First-principles data

Q: What does PBE0-D3(BJ)//ωB97X-D3(BJ) give for the gas-phase dissociative electron attachment e⁻ + Al(OMe) → Al⁻ + OCH3 (remark: not checked against measurements)?
A: The thermochemical threshold Eth(0 K) is 4.28 eV.

Task: estimate the PBE0-D3(BJ)//ωB97X-D3(BJ) result for the gas-phase dissociative ionization e⁻ + RuMeCl → RuCl + CH3⁺ + 2 e⁻ (remark: not checked against measurements; a ground state's spin is unsure).
Answer: thermochemical threshold Eth(0 K) 12.22 eV

Q: What does r2SCAN-D4//ωB97X-D3(BJ) give for the gas-phase dissociative electron attachment e⁻ + HfCp2(OMe) → HfCp2 + OCH3⁻ (remark: not checked against measurements; a ground state's spin is unsure)?
A: The thermochemical threshold Eth(0 K) is 3.48 eV.

Q: What does B2GP-PLYP-D3(BJ)//ωB97X-D3(BJ) give for the gas-phase dissociative ionization e⁻ + MoO2EtCl → Mo(O)EtCl⁺ + O + 2 e⁻ (remark: not checked against measurements)?
A: The thermochemical threshold Eth(0 K) is 14.12 eV.

Task: estimate the PBE0-D3(BJ)//ωB97X-D3(BJ) result for dissociative ionization of gaseous CO2 into CO + O⁺ + 2 e⁻ by electron impact (remark: not checked against measurements).
Answer: thermochemical threshold Eth(0 K) 19.54 eV

Q: What does PBE0-D3(BJ)//ωB97X-D3(BJ) give for the electron-attachment-induced cleavage of vapor-phase TaF2Cl2 into neutral TaF2Cl and the atomic chlorine anion (remark: not checked against measurements)?
A: The thermochemical threshold Eth(0 K) is 0.80 eV.

Q: What does PBE0-D3(BJ)//ωB97X-D3(BJ) give for the gas-phase dissociative ionization e⁻ + GeH2F → GeHF + H⁺ + 2 e⁻ (remark: not checked against measurements)?
A: The thermochemical threshold Eth(0 K) is 15.50 eV.

Task: estimate the CCSD(T)//ωB97X-D3(BJ) result for the gas-phase dissociative electron attachment e⁻ + SnMe3(vinyl) → SnMe3 + C2H3⁻ (remark: not checked against measurements).
Answer: thermochemical threshold Eth(0 K) 2.70 eV

Task: estimate the ωB97M-V//ωB97X-D3(BJ) result for the gas-phase dissociative ionization e⁻ + AsCl2(NEtMe) → AsCl2⁺ + NEtMe + 2 e⁻ (remark: not checked against measurements).
Answer: thermochemical threshold Eth(0 K) 11.13 eV

Task: estimate the r2SCAN-D4//ωB97X-D3(BJ) result for the GeH3⁻ + SH channel of dissociative attachment to GeH3(SH) in the gas phase (remark: not checked against measurements).
Answer: thermochemical threshold Eth(0 K) 1.61 eV

Q: What does r2SCAN-D4//ωB97X-D3(BJ) give for the gas-phase dissociative ionization e⁻ + NiCl2(OMe2) → NiCl2 + Me2O⁺ + 2 e⁻ (remark: not checked against measurements)?
A: The thermochemical threshold Eth(0 K) is 10.30 eV.

Task: estimate the r2SCAN-D4//ωB97X-D3(BJ) result for the gas-phase ion-pair formation e⁻ + MgBr2 → MgBr⁺ + Br⁻ + e⁻ (remark: not checked against measurements).
Answer: thermochemical threshold Eth(0 K) 8.45 eV

Task: estimate the B2GP-PLYP-D3(BJ)//ωB97X-D3(BJ) result for the gas-phase dissociative ionization e⁻ + BF2(NH3) → BF2 + NH3⁺ + 2 e⁻ (remark: not checked against measurements).
Answer: thermochemical threshold Eth(0 K) 10.78 eV

Task: estimate the PBE0-D3(BJ)//ωB97X-D3(BJ) result for the gas-phase dissociative ionization e⁻ + LaCl2(NHMe) → LaCl2 + NHMe⁺ (rearranged) + 2 e⁻ (remark: not checked against measurements).
Answer: thermochemical threshold Eth(0 K) 9.89 eV

Task: estimate the B2GP-PLYP-D3(BJ)//ωB97X-D3(BJ) result for the gas-phase ion-pair formation e⁻ + MoF3Cl2 → MoF2Cl2⁺ + F⁻ + e⁻ (remark: not checked against measurements).
Answer: thermochemical threshold Eth(0 K) 9.30 eV

Task: estimate the B2GP-PLYP-D3(BJ)//ωB97X-D3(BJ) result for the gas-phase dissociative electron attachment e⁻ + BH2(NEtMe) → BH(NEtMe) + H⁻ (remark: not checked against measurements).
Answer: thermochemical threshold Eth(0 K) 3.94 eV

Q: What does B2GP-PLYP-D3(BJ)//ωB97X-D3(BJ) give for the electron-induced heterolytic cleavage TeHBr → TeBr⁺ + H⁻ in the gas phase (remark: not checked against measurements)?
A: The thermochemical threshold Eth(0 K) is 10.57 eV.

Task: estimate the r2SCAN-D4//ωB97X-D3(BJ) result for the electron-induced heterolytic cleavage RuOCl → RuO⁺ + Cl⁻ in the gas phase (remark: not checked against measurements; a ground state's spin is unsure).
Answer: thermochemical threshold Eth(0 K) 9.29 eV

Task: estimate the B2GP-PLYP-D3(BJ)//ωB97X-D3(BJ) result for the electron-induced heterolytic cleavage SnOF2 → SnF2⁺ + O⁻ in the gas phase (remark: not checked against measurements).
Answer: thermochemical threshold Eth(0 K) 11.64 eV

Task: estimate the r2SCAN-D4//ωB97X-D3(BJ) result for the gas-phase dissociative ionization e⁻ + MgCl(OMe) → MgCl + OCH3⁺ (rearranged) + 2 e⁻ (remark: not checked against measurements).
Answer: thermochemical threshold Eth(0 K) 11.20 eV

Q: What does r2SCAN-D4//ωB97X-D3(BJ) give for the gas-phase dissociative electron attachment e⁻ + SiMe2F → SiMeF⁻ + CH3 (remark: not checked against measurements)?
A: The thermochemical threshold Eth(0 K) is 1.89 eV.

Q: What does B2GP-PLYP-D3(BJ)//ωB97X-D3(BJ) give for the gas-phase dissociative ionization e⁻ + Rh(CO)(PMe3) → Rh(CO) + PMe3⁺ + 2 e⁻ (remark: not checked against measurements)?
A: The thermochemical threshold Eth(0 K) is 9.67 eV.

Task: estimate the B2GP-PLYP-D3(BJ)//ωB97X-D3(BJ) result for the gas-phase dissociative electron attachment e⁻ + TiCl4(NCMe) → TiCl3(NCMe)⁻ + Cl (NCMe: acetonitrile) (remark: not checked against measurements).
Answer: thermochemical threshold Eth(0 K) 1.93 eV

Q: What does r2SCAN-D4//ωB97X-D3(BJ) give for the gas-phase ion-pair formation e⁻ + NiCl2(cod) → NiCl2⁻ + cod⁺ + e⁻ (cod: 1,5-cyclooctadiene) (remark: not checked against measurements)?
A: The thermochemical threshold Eth(0 K) is 6.95 eV.

Task: estimate the ωB97M-V//ωB97X-D3(BJ) result for the reaction SnH(NH2)3(g) + e⁻ → SnH(NH2)2(g) + NH2⁻(g) (remark: not checked against measurements).
Answer: thermochemical threshold Eth(0 K) 2.49 eV

Task: estimate the ωB97M-V//ωB97X-D3(BJ) result for the gas-phase ion-pair formation e⁻ + CoCl2(NHMe2) → CoCl2⁻ + HNMe2⁺ + e⁻ (remark: not checked against measurements).
Answer: thermochemical threshold Eth(0 K) 6.95 eV

Q: What does r2SCAN-D4//ωB97X-D3(BJ) give for the gas-phase dissociative ionization e⁻ + SnMe2(vinyl) → SnMe2⁺ + C2H3 + 2 e⁻ (remark: not checked against measurements)?
A: The thermochemical threshold Eth(0 K) is 9.52 eV.

Task: estimate the r2SCAN-D4//ωB97X-D3(BJ) result for the electron-induced heterolytic cleavage ReOCl → ReCl⁺ + O⁻ in the gas phase (remark: not checked against measurements; includes a large, rough spin-orbit shift).
Answer: thermochemical threshold Eth(0 K) 13.30 eV

Task: estimate the r2SCAN-D4//ωB97X-D3(BJ) result for the gas-phase dissociative electron attachment e⁻ + TiMeF2 → TiMeF + F⁻ (remark: not checked against measurements).
Answer: thermochemical threshold Eth(0 K) 3.24 eV

Task: estimate the ωB97M-V//ωB97X-D3(BJ) result for the gas-phase electron-impact dissociative ionization GaCl3(C2H4) + e⁻ → C2H4⁺ + GaCl3 + 2e⁻ (remark: not checked against measurements).
Answer: thermochemical threshold Eth(0 K) 10.70 eV

Q: What does PBE0-D3(BJ)//ωB97X-D3(BJ) give for the gas-phase ion-pair formation e⁻ + IrMe(CO)4 → Ir(CO)4⁺ + CH3⁻ + e⁻ (remark: not checked against measurements)?
A: The thermochemical threshold Eth(0 K) is 9.27 eV.

Q: What does PBE0-D3(BJ)//ωB97X-D3(BJ) give for the gas-phase dissociative electron attachment e⁻ + SiH2(iPr) → SiH2 + iPr⁻ (remark: not checked against measurements)?
A: The thermochemical threshold Eth(0 K) is 2.95 eV.